Computed values

DFT (r2SCAN) predicts that Ni2Ag3Al3 in P4mm has a calculated E_gap of 0.00 eV.